Computed values

formula & symmetry & method & lowest zone-centre optic mode frequency (negative when imaginary) [1/cm] \\
\hline
Na2GaAlO4 & Pc & SevenNet-0 (machine-learned potential) & 111.0 \\